First-principles data

Calculations on the (010) surface of GeZrO4 (Cmmm) (thickness t = 13.4 Å) with PBE yield an ionization energy of 7.3 eV.
Calculations on a freestanding sheet of 1T-hafnium diselenide (2 ML) with rVV10 yield an ionization energy of 5.5 eV.
With PBE, we obtain for In3P2As (I-4m2) (remark: without LO-TO splitting) a highest zone-center phonon of 306 cm⁻¹.
Calculations on the (110) surface of RuGe (Pm-3m) (thickness t = 6.4 Å) with PBEsol yield a mean distance to the nearest neighbour of 2.544 Å, a distance between the film's outermost nuclei of 4.409 Å and a shortest distance between two atoms of 2.486 Å.
With PBEsol+D3, we obtain for the (11-20) surface of ordered In0.5Ga0.5As0.5Sb0.5 (R3m) (thickness t = 4.4 Å) (remark: doubtful: it includes the strain energy of another functional's geometry) a surface energy of 0.5 J/m².
Calculations on NbW3S7Se (P3m1) with rev-vdW-DF2 yield a density of states within about 0.4 eV of the Fermi level of 0.211 states/eV per atom.
Calculations on the Sb_S defect in Pb3S2Se (P-3m1) (sublattice concentration 1/8) with optB86b-vdW (remark: doubtful: it includes the strain energy of another functional's geometry) yield a substitution energy of 2.3 eV.
Calculations on the Mg_Al defect in In2AlAs2Sb (P3m1) (sublattice concentration 1/4) with WC yield a calculated gap between filled and empty levels of 0.000 eV.
Calculations on Pt2GeSi (Pmn21) with SevenNet-l3i5 (machine-learned potential) yield a volume of 16 Å³ per atom.
With PBEsol, we obtain for Pt2Te3 (C2/m) a density of states within about 0.4 eV of the Fermi level of 0.307 states/eV per atom.
Calculations on a freestanding sheet of 2H-tin disulfide (P-3m1) (1L nanosheet) with r2SCAN+D3(BJ) yield an electron affinity of 5.2 eV. In the lab, SnS2 (P-3m1) shows an electron affinity of 4.24 eV.
Calculations on the S_O defect (site 2 of 6) in ordered Ga1.5Al0.5O3 (Cm) (sublattice concentration 1/18) with PBE+D3 (remark: doubtful: it includes the strain energy of another functional's geometry) yield a substitution energy of 4.1 eV.